## N_O defect in a-In-Ga-Zn-O with a cation ratio of In:Ga:Zn = 4:1:1, O site with original O–In bond lengths of 2.12, 2.15, 2.17 and 2.20 Å, E_F at the CBM, referenced to ½N2 and ½O2
HSE06 (relaxed in HSE06) results
remark: a learned potential made the glass; not checked against measurements, and a related check on crystals missed; one site in one model
formation energy (charge +1): 5.42 eV
formation energy (charge -1): 4.11 eV

## SiH2OC(CH3)(CHC(CH3)(O)) adsorbed on Si-terminated PtSi(011) (axes b < a < c)
rev-vdW-DF2 results
remark: this method missed its lab check; some starts fell apart, so it may be short-lived
formation energy (against CH4(g), H2O(g), SiH4(g) and H2(g)): 2.37 eV

## MoCl adsorbed on Mo(110) precovered with 6.2 I per nm², 1.12 nm² cell
r2SCAN+rVV10//rev-vdW-DF2 results
remark: the same calculation in rev-vdW-DF2 missed its lab check on clean surfaces
formation energy (against Mo(s), HCl(g) and H2(g)): -0.15 eV
change in adsorption energy from the clean surface (positive if weaker): 0.66 eV

## SiCl2CH3 adsorbed on Ni/Si-terminated NiSi(111)
r2SCAN+rVV10//rev-vdW-DF2 results
remark: the same calculation in rev-vdW-DF2 missed its lab check
formation energy (against CH4(g), SiH4(g), HCl(g) and H2(g)): -2.77 eV